DFT results

When Ta3WC2N2 (Pmm2) is calculated with DFT-r2SCAN, the volume is 10.9 Å³ per atom.
We ran optB88-vdW on the (100) face of monoclinic Cs$_{2}$CdAsH (P2$_{1}$/m, #11) (21.7 Å slab) (remark: doubtful: it includes the strain energy of another functional's geometry) and found that its surface energy is 0.24 J/m².
We ran DFT-HSE06 on rhombohedral HfZrCS (R3m, #160) and found that its density of states within about 0.4 eV of the Fermi level is 0.137 states/eV per atom.
We ran rVV10 on the point defect Mo$_\text{Zr}$ in monoclinic ZrSe$_{3}$ (P2$_{1}$/m, #11) (1 in every 12 substituted) (remark: doubtful: the moment doesn't fit the electron count, so bands are partly filled on this k-mesh) and found that its density of states within about 0.4 eV of the Fermi level is 0.170 states/eV per atom, its spin polarisation near the Fermi level is 3.41 %, its net spin moment of the cell is 0.905 μB and its largest spin moment on one atom is 0.765 μB.
We ran DFT (LDA) on the (100) surface of PbSbO2I (Cmcm) (11.5 Å film) (remark: doubtful: it includes the strain energy of another functional's geometry) and found that its surface energy is 0.61 J/m².
We ran DFT-HSE06 on Nb substituting for Sc (next to 4 In and 8 Sc) in Sc6InGa (P4/mmm) (1 in 24) and found that its density of states within about 0.4 eV of the Fermi level is 1.060 states/eV per atom.
When hexagonal Sc$_{2}$Fe$_{3}$Cu (P6$_{3}$/mmc, #194) is calculated with DFT-PBEsol, the formation energy is -0.22 eV per atom.
We ran r²SCAN+SOC on the (001) surface of TiTaB3 (Cmcm) (10.7 Å film) and found that its work function is 4.36 eV.
When the point defect Zr$_\text{Hf}$ (14-fold site) in monoclinic Hf$_{4}$NiGe$_{4}$ (C2/m, #12) (1 in every 12 substituted) is calculated with r²SCAN+rVV10+SOC, the density of states within about 0.4 eV of the Fermi level is 0.430 states/eV per atom.
We ran HISS on SrMn2F6 (P-31m) and found that its calculated band gap is 5.74 eV.
When the neutral point defect V$_\text{Fe}$ (site 2 of 3) in trigonal HfTaFe$_{4}$ (P-3m1, #164) (supercell of 36 atoms) is calculated with DFT-r2SCAN (remark: doubtful: the result may have an error that comes from the set-up or the analysis), the mean outward shift of the defect site's first shell of neighbours is -0.101 Å.
When the (100) surface of CoSn4 (P4/nbm) (6.2 Å film) is calculated with r²SCAN+rVV10 (remark: doubtful: it includes the strain energy of another functional's geometry), the surface energy is 0.53 J/m².